Mo2CrS2Se4 in P3m1 by optB88-vdW (remark: not the ground state; doubtful) → energy of formation -0.68 eV/atom
AlInBP3 in Pmn2_1, orthorhombic by optPBE-vdW → energy of formation -0.25 eV/atom
Ga7P2As3Sb2 in R3m, rhombohedral by DFT (LDA) (remark: doubtful: it includes the strain energy of another functional's geometry) → energy of formation -0.26 eV/atom
Cs4SnPbSb4 in I222 by DFT (LDA) → energy of formation -0.38 eV/atom
Rh-Pd-Cu-Al compound RhPdCuAl in F-43m, cubic by PET-OMAD-S (machine-learned potential) → energy of formation -0.61 eV/atom
potassium lead zinc fluoride (K2PbZnF6) in Fm-3m, cubic by DFT (LDA) → energy of formation -2.64 eV/atom
palladium gold gallium phosphide (Pd4AuGaP) in P4/mmm, tetragonal by r2SCAN+D3(BJ) → energy of formation -0.50 eV/atom
Be5Sc in P6/mmm by MS2 → energy of formation -0.18 eV/atom
sodium silver zirconium sulfide (NaAg3ZrS4) in P-43m, cubic by rev-vdW-DF2 → energy of formation -0.82 eV/atom
Ta-Rh-Pt-Pd compound TaRhPtPd in I-4m2, tetragonal by DFT (LDA) → energy of formation -0.61 eV/atom
SrZrF6 (strontium hexafluorozirconate) in Fm-3m, cubic by DFT (r2SCAN) → energy of formation -4.13 eV/atom
tungsten niobium carbide (WNbC2) in R3m, rhombohedral by PET-OMat-S (machine-learned potential) → energy of formation -0.17 eV/atom
ordered Ga0.6Al0.4As0.8Sb0.2 in R3m, rhombohedral by PET-OMat-S+D3(BJ) (machine-learned potential) → energy of formation -0.25 eV/atom
TiNb2Al2 in P4/mbm by MACE-MPA-0 (machine-learned potential) → energy of formation -0.26 eV/atom
ScLuS2O6ClF in Pm, monoclinic by SevenNet-0 (machine-learned potential) → energy of formation -2.31 eV/atom
magnesium calcium iodide (Mg2CaI6) in C2/m, monoclinic by r2SCAN+rVV10 → energy of formation -1.69 eV/atom
lutetium gold oxide (Lu2AuO2) in I4/mmm, tetragonal by hybrid DFT (HSE06) (remark: doubtful: it includes the strain energy of another functional's geometry) → energy of formation -2.67 eV/atom
ordered In2Si1.5Ge0.5O7 in R-3m, rhombohedral by r2SCAN+D3(BJ)-ATM → energy of formation -2.30 eV/atom
Pd2La2PAsO2 in P4mm, tetragonal by SevenNet-0 (machine-learned potential) (remark: doubtful: it relaxed to a cell whose proportions differ from the given one's by over 8%) → energy of formation -1.84 eV/atom
GeSi4 in C2/m by N12 → energy of formation 0.01 eV/atom
Cd2MgHg2ZnS6 in Cm by SevenNet-0 (machine-learned potential) → energy of formation -0.61 eV/atom
Pd10ZnCd in C2/m by DFT (r2SCAN) → energy of formation -0.22 eV/atom
ordered SnS0.5Se0.5 in Pmn2_1, orthorhombic by DFT (LDA) → energy of formation -0.44 eV/atom
CaZrB4 in P6/mmm by PET-OMat-S (machine-learned potential) → energy of formation -0.59 eV/atom